DFT results

crystal; space group; system; functional; remark; ΔEf [eV]
orthorhombic LaInOSe2; Aem2, #39; neutral lanthanum-site vacancy, at the La-rich extreme; r2SCAN; ends as another defect, in which one In atom has moved into the empty site; 8.49
LiPr2(CN2)2F3; C2/c; neutral Pr vacancy, Pr-rich; r2SCAN; -; 12.11
tetragonal Sr2Cu2CoO2S2; I4/mmm, #139; neutral copper-site vacancy, at the Cu-rich extreme; r2SCAN; -; 0.01
Zr3AlC2 MAX phase; P63/mmc; neutral Zr vacancy, site 4f at 1/3 2/3 0.13, Zr-rich; r2SCAN; ends as Al on Zr's site beside a vacancy of Al; 4.12
orthorhombic MgNb2S4; Pnnm, #58; neutral niobium-site vacancy, at the Nb-rich extreme; r2SCAN; ends as Mg on Nb's site, 4.6 Å from a vacancy of Mg; 3.07
orthorhombic CuInSeS; I212121, #24; neutral indium-site vacancy, at the In-rich extreme; r2SCAN; ends as Cu on In's site beside a vacancy of Cu; 1.98
tetragonal Al2WO6; P42/mnm, #136; neutral tungsten-site vacancy, at the W-rich extreme; r2SCAN; ends as Al on W's site, 3.5 Å from a vacancy of Al; 15.13
monoclinic Cu5Sn2S7; C2, #5; neutral tin-site vacancy, at the Sn-rich extreme; r2SCAN; ends as Cu on Sn's site beside a vacancy of Cu; 2.27
Cu2MnSiSe4; Pmn21; neutral Si vacancy, Si-rich; r2SCAN; ends as Mn on Si's site beside a vacancy of Mn; 2.02
dehydroxylated pyrophyllite (Al2Si4O11); P-1, #2; neutral silicon-site vacancy, 2i, frac. coords. 0.23 0.51 0.7, μ_Si at the Si-rich limit; r²SCAN+rVV10; ends as another defect, in which one Al atom has moved into the empty site; 14.42
trigonal ZrMo2O8; P-3m1, #164; neutral oxygen-site vacancy, 2d (1/3, 2/3, z) with z = 0.62, O-rich chemical potentials; r²SCAN+rVV10; -; 4.80
Bi4Ta2O11; P-1; neutral Ta vacancy, site 2i at 0.41 0.2 0.69, Ta-rich; r2SCAN; ends as Bi on Ta's site beside a vacancy of Bi; 13.64
Sc3MnAl3Si2; P-62m; neutral Al vacancy, Al-rich; r2SCAN; ends as Mn on Al's site beside a vacancy of Mn; 1.60
stannite Cu2CdGeSe4; -; neutral germanium-site vacancy, at the Ge-rich extreme; r2SCAN; ends as Cu on Ge's site beside a vacancy of Cu; 1.51
tetragonal ordered Mg0.2Hg0.4Cd0.4Se; I-4m2, #119; neutral magnesium-site vacancy, at the Mg-rich extreme; r²SCAN+rVV10; ends as Cd on Mg's site, 4.2 Å from a vacancy of Cd; 4.74
orthorhombic Cu2ZnSiS4; Pmn21, #31; neutral silicon-site vacancy, at the Si-rich extreme; r2SCAN; ends as Cu on Si's site beside a vacancy of Cu; 3.27